Ag₂In [Pnma], (0 1 0) face, 8.4 Å film by r2SCAN meta-GGA -> vacuum work function 4.19 eV
Hf₅In [P4/mmm], (1 1 0) face, 6.6 Å film by MS-B86bl -> vacuum work function 3.83 eV
MoTa₄ [R3̄m], (0001) face, 9.4 Å film by r2SCAN meta-GGA -> vacuum work function 3.65 eV
ScSnY [P4/nmm], (1 0 0) face, 10.9 Å film by r2SCAN meta-GGA -> vacuum work function 3.42 eV
CuRh₃ [I4/mmm], (1 0 0) face, 3.7 Å film by DFT (PBEsol) -> vacuum work function 5.21 eV
Y3C, (11-20) film, about 7 Å thick by SG4 -> vacuum work function 2.76 eV
AgBa₂Si [R3m], (112̄0) face, 4.6 Å film by DFT (PBEsol) -> vacuum work function 2.57 eV
N₅Nb₂Ti₂Zr [I4mm], (1 1 0) face, 6.5 Å film by HSE06 hybrid DFT -> vacuum work function 2.68 eV
Hf5Mn4Ga [P4/mmm], (110) surface, 4.5 Å film by HISS -> vacuum work function 4.35 eV
AsCuGeZr [P4/nmm], (1 0 0) face, 9.2 Å film by DFT-LDA -> vacuum work function 4.70 eV
Al₃Cu [R3̄m], (112̄0) face, 5.6 Å film by r2SCAN meta-GGA -> vacuum work function 4.28 eV
Nb₉Ta [P4/mmm], (1 1 0) face, 6.9 Å film by r2SCAN meta-GGA -> vacuum work function 4.68 eV
AgBiIn [Immm], (1 0 0) face, 4.2 Å film by r2SCAN meta-GGA -> vacuum work function 4.59 eV
AuLa₅Sn₂ [Pbam], (0 1 0) face, 12.8 Å film by WC -> vacuum work function 1.96 eV
Ba₂MgSr₈ [C2/m], (1 1 0) face, 6.1 Å film by r²SCAN+SOC -> vacuum work function 2.41 eV
Au₃KSn₃ [Pmmn], (1 0 0) face, 11.6 Å film by vdW-DF-C09 -> vacuum work function 3.75 eV
Co₄GaSe₈ [F4̄3m], (0 0 1) face, 15.0 Å film by HSE06 hybrid DFT -> vacuum work function 5.73 eV
AuMgZn₂ [I4̄m2], (1 0 0) face, 10.1 Å film by HSE06 hybrid DFT (remark: doubtful) -> vacuum work function 4.12 eV
Y4ZnGa3 [Imm2], (100) surface, 7.9 Å film by DFT (PBEsol) -> vacuum work function 3.16 eV
Al₃NiPtRh [P4mm], (1 1 0) face, 4.1 Å film by r2SCAN meta-GGA -> vacuum work function 5.00 eV
AuV [P2₁/m], (0 1 0) face, 8.2 Å film by HSEsol+SOC -> vacuum work function 4.27 eV
Ge₂MoSi₄Ti₂, (001) surface slab, about 13 Å thick (on the ordered crystal's own axes), with Ni for the outermost Si by HSEsol -> vacuum work function 4.31 eV
AgCa₆Pd₅ [Cmmm], (0 1 0) face, 7.4 Å film by r2SCAN meta-GGA -> vacuum work function 3.03 eV
Ag₂In₃La₃Rh [P6̄2m], (101̄0) face, 13.0 Å film by DFT (PBEsol) -> vacuum work function 2.85 eV